Computed values

formula  symmetry  functional  result
triclinic C15H12Cl2O2  No. 2  r2SCAN + SOC  valence spin splitting 0.00 meV; valence spin splitting coefficient α 0.00 eV Å; conduction spin splitting 0.00 meV; conduction spin splitting coefficient α 0.00 eV Å
cubic MnSrCs2Cl6  No. 225  r2SCAN+U+rVV10  electron effective mass 4.30 m_e
orthorhombic Tl5Sm3  No. 63  DFT (r2SCAN)  width of hyperbolic range 0.00 eV; mean interband ε2 from 800 to 2500 nm 41
trigonal Np2H2I3Cl  No. 156  r2SCAN+rVV10  volume 26.3 Å³/atom